* step cyclo[C(CH3)(SiI2)CHCHCHCH]* → (C5H4CH3)* + SiI2* on Si-terminated HfSi(210) (axes b < c < a): rev-vdW-DF2 d_TS(C-Si), breaking bond 2.67 angstrom, TS imaginary mode frequency with a frozen slab (absolute value) 175 cm⁻¹, net Bader charge of the adsorbate at the transition state -1.68 e, ZPVE correction to the forward barrier height -0.05 eV
* SiH(CH3)3* → SiH(CH3)2* + CH3* on iridium(111) with a preadsorbed acac layer of 3.1 acac per nm², 1.61 nm² cell, acac: acetylacetonate: rev-vdW-DF2 (remark: the layer has a lower arrangement that the search missed; the layer rearranges into a lower form than its reference; the search may have missed a lower arrangement of the layer; the barrier may be too low, as DFT didn't follow the whole path) d_TS(C-Si), breaking bond 2.80 angstrom, TS imaginary mode frequency with a frozen slab (absolute value) 381 cm⁻¹, net Bader charge of the adsorbate at the transition state -0.02 e, ZPVE correction to the forward barrier height -0.05 eV